Computed values

[GGA-PBEsol] CoCu4, slab model of the (0001) surface, film thickness ~10 Å, {111}-oriented with respect to the parent cubic axes, Fe in place of the outermost Cu: magnetic moment = 1.3 μB per atom
[HSE] MgMnCu2S4(100) surface (I-42m, tetragonal), slab thickness = 10.6 Å: magnetic moment = 0.5 μB per atom
[HSE] Mn5Fe2Ni3(110) surface (P4/mmm, tetragonal), slab thickness = 4.0 Å: magnetic moment = 2.9 μB per atom
[GGA-PBEsol] TiVO4 (C2/m, monoclinic): magnetic moment = 0.2 μB per atom
[r²SCAN] ε-HFeO2 (Pmn21): magnetic moment = 1.2 μB per atom
[DFT-LDA] LiMnCl3 (R-3, rhombohedral): magnetic moment = 1.0 μB per atom
[MS1] FrCsMn2Br6 (P-6m2, hexagonal) (remark: not the ground state): magnetic moment = 1.0 μB per atom
[GGA-PBEsol] Ti3IrCo2 (P-3m1), (10-10) surface, 11.0 Å film: magnetic moment = 0.1 μB per atom